{"compound": "cubic AlCo", "space_group": "#221", "system": "helium diffusing interstitially, at 1 bar He, assuming a dilute solution and no compound formation", "method": "r²SCAN + harmonic transition-state theory", "remark": "not checked against measurements; run without spin, though r2SCAN would give the crystal moments; the barrier differs much at the rougher settings that chose the path", "log10 of the permeability in atoms/(m s) (100 °C)": -67.4, "log10 of the permeability in atoms/(m s) (400 °C)": -29.8, "log10 of the permeability in atoms/(m s) (800 °C)": -12.4}
{"compound": "rutile TiO2", "space_group": "P42/mnm", "system": "vanadium (V, which isn't a vacancy) on Ti's site, net spin 0 μB at charge +1 and 1 μB at charge 0", "method": "r²SCAN", "remark": "depends on the cell's size; such values missed their lab check", "relaxation energy (charge +1, from the geometry of charge 0) [eV]": 0.96, "Huang Rhys factor (charge +1, from the geometry of charge 0)": 24, "effective phonon energy (charge +1, along the +1/0 configuration coordinate) [meV]": 33, "effective phonon energy (charge 0, along the +1/0 configuration coordinate) [meV]": 28}
{"compound": "t-HfO2 (space group P42/nmc) with uncompensated vacancies on 3.12% of the O sublattice", "system": "coherent with the polar phase's (111) plane at 0% biaxial strain, in its own energetically preferred orientation, Hf32O62 simulation cell", "method": "r²SCAN+rVV10", "mean bond length of O [Å]": 2.134}
{"compound": "Cu at the Σ11 (113)[1-10] symmetric tilt grain boundary in bcc Mo", "system": "1.01 solute atoms per nm²", "method": "r²SCAN", "remark": "this method missed its lab check", "segregation energy from its most stable site in bulk Mo (negative if bound) (most stable site) [eV]": -1.09}